BaAlBO4 (Cm)
functional: DD-r2SCANH with spin-orbit coupling
excess of the least direct gap over the band gap by DD-r2SCANH: 0.04 eV

barium antimonate (BaSb2O6) (#162)
functional: HSE
least vertical distance from the electrons' band to the next, near its edge, in HSE06, up to 5 eV: 2.87 eV

TiNb2C2 (#15), dilute O impurity
functional: r²SCAN
heat of solution of O on C's site: -4.01 eV
heat of solution of O on C's site at saturation: 1.27 eV
change of volume by one atom of O on C's site: -2.5 Å³

Ag2MgSiSe4 (#31)
functional: HSE
computed band gap: 1.96 eV

AgZn2GaS4 (I-42m)
functional: an optimally tuned hybrid (PBE-based)
tuned share of exact exchange at short range: 29.0 %
spread of the Wannier function that it's tuned on: 2.05 Å²

CsNdS2 (P63/mmc)
functional: DD-r2SCANH
remark: 4f levels left out
computed band gap: 3.77 eV

Ag3ZnAl2 (#59)
functional: r2SCAN+rVV10
magnetic moment: 0.00 μB/atom

BST50 (BaSrTi2O6) (#107), (110) face
functional: r²SCAN
adsorption energy of H on an anion: 0.00 eV

LaYO2(O2) (#8)
functional: r2SCAN+rVV10
bulk modulus: 145 GPa

K2Ag4S3 (#12), neutral silver-site vacancy (V_Ag), silver-rich environment
functional: r²SCAN
formation energy: 0.15 eV

Mg3ZnS4 (P3m1), (11-20) surface
functional: r²SCAN
surface energy: 0.58 J/m2

Pb4SnTe5 (#166)
functional: HSE06 with spin-orbit coupling where it matters, at 300 K
density-of-states mass of the holes in HSE06: 0.13 mₑ

SrCa4O5 (31-2) (#12)
functional: r²SCAN
surface energy: 0.73 J/m2

TaReAs (Pnma), (210) surface
functional: r²SCAN
adsorption energy of F by r2SCAN: -1.608 eV

bismuth cobaltite (BiCoO3) (#62)
functional: r2SCAN+U
magnetic moment: 0.00 μB/atom

PbZrO4 (P2/c)
functional: HSE
bulk modulus in HSE06: 164 GPa
shear modulus in HSE06: 66 GPa
Young's modulus in HSE06: 175 GPa